Within r2SCANh, neutral antisite Hg on the Ba sublattice (Hg_Ba) (7-fold site) in HgBa2Sb2 [No. 36] (30-atom cell) is found to have a computed max. energy gap near EF of 0.635 eV and a computed HOMO-LUMO gap of 0.635 eV.
Within r2SCAN meta-GGA, an Al substitutional on Zn (Al_Zn) in Zn2Hg2Se3Te [No. 115] (1 in 8) is found to have a cell length a of 4.243 Å, a unit-cell parameter c of 12.28 Å, an average nearest-neighbor distance at the 4-coordinate dopant site of 2.444 Å and a per-atom volume change ΔV/V0 of 1.313 %.
Within PBEsol+U, Fe substituting for Ta in Ta2SnO6 [C2/c] (1 in 8) (remark: doubtful: the moment doesn't fit the electron count, so bands are partly filled on this k-mesh) is found to have a total magnetic moment per cell of 3.344 Bohr magnetons and a maximum local spin moment of 3.396 Bohr magnetons.
The (100) facet of magnesium sulfide [No. 136] (10.2 Å film) was studied in HSE12, where its computed minimum direct band gap equals 5.012 eV.
SnGe3Se3Te [No. 8] was studied in r2SCAN meta-GGA, where its cell length a equals 14.79 Å, its lattice parameter b equals 4.065 Å, its unit-cell parameter c equals 6.991 Å, its theoretical density equals 5.592 g/cm³, its mean nearest-neighbour (NN) spacing equals 2.663 Å and its lattice parameter β (conventional cell) equals 97.99 deg.
Within r2SCAN meta-GGA, the (001) facet of InSc3Mg [No. 63] (4.6 Å film) is found to have a computed energy gap of 0.00 eV.
The (100) facet of Ga2Cu2Y [No. 129] (6.1 Å film) was studied in HSE06 hybrid DFT, where its computed energy gap equals 0.00 eV.
Within r2SCAN meta-GGA, an Ag substitutional on Ca (Ag_Ca) in K2NiF4-type dicalcium silicate [No. 139] (1 in 10) is found to have a cell length a of 3.561 Å, a unit-cell parameter c of 11.69 Å, an average nearest-neighbor distance at the 9-coordinate dopant site of 2.545 Å and a per-atom volume change ΔV/V0 of 0.125 %.